Compound  Symmetry  Case  Method  Result
tetragonal yttrium oxyfluoride  -  Sr atom occupying an Y lattice site  the study of a defect (r2SCAN, against HSE06's band edges, with one trapped carrier's self-interaction removed)  E_form (mid-gap Fermi level, growth conditions favoring the defect) 0.02 eV
Ag2CdSSe3Si  Cm  Fe atom occupying a Si lattice site  the study of a defect (r2SCAN+rVV10, against HSE06's band edges)  E_form (mid-gap Fermi level, growth conditions favoring the defect) 0.55 eV; mid-gap defect formation energy minimised over sites and allowed chemical potentials 0.55 eV
Ba3Bi3Sc  Cmce  Co atom occupying a Sc lattice site  the study of a defect (r2SCAN+rVV10, against HSE06's band edges)  E_form (mid-gap Fermi level, growth conditions favoring the defect) 1.62 eV
FSbSe2Sr  P4/nmm  Be interstitial  the study of a defect (r2SCAN+rVV10, against HSE06's band edges)  E_form (mid-gap Fermi level, growth conditions favoring the defect) 0.93 eV; interstitial E_f at EF = Eg/2 (elemental chemical potential) -1.45 eV